Calculated properties

DFT-PBEsol run on SrBaO4 in Pmmm, m/n superlattice, m = 1, n = 1 (remark: doubtful) finished: electron effective mass = 0.74 electron masses
r2SCAN+D3(BJ) run on Sc3LuC2Cl4 in Pm (remark: doubtful) finished: electron effective mass = 0.60 electron masses
hybrid DFT (HSE06) run on Al4N3P in Cm finished: electron effective mass = 0.31 electron masses
rev-vdW-DF2 run on Cd6S5Se in R3m finished: electron effective mass = 0.09 electron masses